| Crystal | Symmetry | System | Functional | Result |
|---|---|---|---|---|
| L12 TiPd3 | Pm-3m | Na substituting for Ti, 1 in 8 | HSE06 | substitution energy 1.36 eV |
| TaSeTe | P3m1, no. 156 | 2D sheet, 2L | HSE06+D3(BJ) | density of states within about 0.2 eV of the Fermi level 0.557 states/eV per atom |